| formula | space group | case | functional | remark | result |
|---|---|---|---|---|---|
| Au2In2Sn | P-3m1, no. 164 | - | HISS+SOC | - | calculated bandgap energy 0.00 eV |
| ordered HgSe0.75S0.25 | Amm2, no. 38 | - | DFT (r2SCAN) | - | mean interatomic distance between selenium and its 4 nearest neighbouring atoms 2.679 Å |
| rock-salt OSr | Fm-3m, no. 225 | biaxial ε∥ = +1.2%, (110) plane | DFT (PBEsol) | - | energy difference ΔE with respect to the unstrained lattice 2.652 meV/atom; direction-averaged in-plane stress σip (positive for tension) 2.218 GPa |
| NaScPb2O6 | R3 | +0.5% biaxial strain in the (10-10) plane | DFT (r2SCAN) | - | cell parameter along the c axis 14.82 Å; ρ 7.190 g/cm³; average nearest-neighbour interatomic distance 2.133 Å; shortest center-to-vertex distance in the Pb coordination polyhedron 2.125 Å; longest Pb–neighbour distance in the first coordination sphere 2.287 Å; εzz (z normal to the (10-10) plane) -0.428 % |
| Ti2RuRh | Fm-3m | - | SCAN | - | volume 14.3 Å³ per atom |
| Ta2Nb2Pt | Cm | +2.4% uniaxial strain along [010] | DFT (r2SCAN) | without LO-TO splitting | highest-frequency Γ mode without LO–TO splitting 238 cm-1 |
| AuCu4In | F-43m | - | DFT-LDA | - | formation enthalpy -0.03 eV atom⁻¹ |
| Ca2CoZnO2Se2 | P3m1 | - | hybrid DFT (HSE06) | not the ground state | frequency of the lowest Γ-point optical mode (negative values denote imaginary frequencies) 55.85 cm-1 |